DFT results

We ran transition-state theory on rev-vdW-DF2//r²SCAN+rVV10 on the reaction O-H* + ZnEt2 → O-ZnEt* + C2H6 (ZnEt2 = diethylzinc) at a full inhibitor layer of (dimethylamino)trimethylsilane (bound by SiMe3(NMe2) + H* → SiC3H9* + C2H7N; 2.8 per nm²) on a-SiO2 with an OH site density of 4.1 sites/nm² (1.45 nm² cell, gas at 10 Pa) (remark: not checked against measurements; one patch of a glass that a learned potential made; the slab has a lower form; with estimated vibrations) and found that its base-10 logarithm of the per-site net rate in s⁻¹ at 150 °C, assuming no competing reactions is -10.1, its base-10 logarithm of the per-site net rate in s⁻¹ at 250 °C, assuming no competing reactions is -8.5 and its base-10 logarithm of the per-site net rate in s⁻¹ at 350 °C, assuming no competing reactions is -7.4.